Calculations on RuBi<sub>2</sub> (110) in Pnnm, No. 58 with r²SCAN+rVV10 yield a work function of 4.0 eV.
Calculations on BaLaZr<sub>3</sub>Os<sub>2</sub>SnS in P4/nmm, No. 129 with r²SCAN yield a calculated density of 7.92 g/cm3, a formation energy with respect to competing phases of 17 meV/atom, an E<sub>coh</sub> of 6.09 eV atom⁻¹ and a DOS(E<sub>F</sub>) of 0.36 per eV per atom.